First-principles data

With r²SCAN, we obtain for CaBeSbH in No. 156 (remark: without LO-TO splitting) a highest Γ-point phonon frequency of 1543 cm⁻¹. With GGA-PBEsol, we obtain for ordered Sr0.5Ca0.5AlSiO4F in No. 5 a polycrystalline transverse sound velocity of 4.240 km s⁻¹ and a Debye temperature from elastic constants of 630.5 K. Calculations on GaAl3N3As in No. 8 with GGA-PBEsol yield a calculated E_gap of 0.00 eV. Calculations on CdSn4S5 in No. 79 with SevenNet-l3i5 (machine-learned potential) yield a bulk modulus B of 37 GPa. With r2SCAN+D3(BJ)-ATM, we obtain for Ba2RuInO6 in No. 225 (under biaxial strain of +1.5% in the (111) plane) (remark: not the ground state) a maximum local spin moment of 1.766 Bohr magnetons, an energy difference ΔE with respect to the unstrained lattice of 5.587 meV per atom and an average in-plane stress (tensile positive) of 4.254 GPa. With GGA-PBEsol, we obtain for SnZr3CGe3 in No. 156 a formation energy of 0.21 eV atom⁻¹. Calculations on Ru2N in P63/mmc with r2SCAN+rVV10 yield an electronic density of states near the Fermi level (within about 0.2 eV) of 0.899 states/eV per atom. With HSEsol, we obtain for ordered Mg0.5Cd0.5Se0.25Te0.75 in No. 38 a calculated minimum direct band gap of 1.910 eV. Calculations on MnZnSn in No. 129 with LDA (remark: not the ground state) yield a net magnetic moment μ of 0.82 μB per atom. Calculations on ordered NaCl0.5I0.5 in No. 122 with GGA-PBEsol (remark: doubtful) yield a reciprocal of the direction-averaged inverse hole effective mass of 6.352 m_e. When unstrained HgTe (zincblende, F-43m) is measured, the band gap is 0.0 eV (298 K, zero-gap, direct). With MN15, we obtain for mercury(II) telluride in No. 216 ([111] axis strained by +3%, remaining dimensions unchanged) a calculated minimum direct band gap of 0.906 eV. Calculations on La2PdZnAs2O2 in No. 115 ([100] axis strained by +1.6%, remaining dimensions unchanged) with GGA-PBEsol (remark: without LO-TO splitting) yield a highest Γ-point phonon frequency of 410 cm⁻¹. Calculations on Hf2Zn in I4/mmm with r²SCAN yield a mean atomic volume of 19.5 Å³ per atom. With PET-MAD-S 1.6 (machine-learned potential), we obtain for ordered RbHgTe0.5Se0.5 in No. 12 (remark: without LO-TO splitting) a highest Γ-point phonon frequency of 247 cm⁻¹. With r²SCAN, we obtain for NaAg2PoF in P4/mmm (remark: doubtful: the cell and its end members may not have kept one structure) a ΔE_mix vs. Pm-3m Na3PoF and Pm-3m Ag3PoF of -23.56 meV per atom. With HSE, we obtain for Y2HfP3 in No. 164 a bulk modulus B of 110 GPa.